Al$_4$GeSiAs$_4$ (Pmn2$_1$) by HSE06 => calculated energy band gap 1.56 eV
tantalum monoboride (Cmcm) by linear response in r²SCAN => total EPC strength 0.25